Calculated properties

[PBEsol on HSE06 geometries] diamond cubic Si (Fd-3m), interstitial Ti, charge +2, spin 1, about C3v symmetry: sum of Si atomic spin populations = 1.08 electrons, sum of Ti atomic spin populations = 0.92 electrons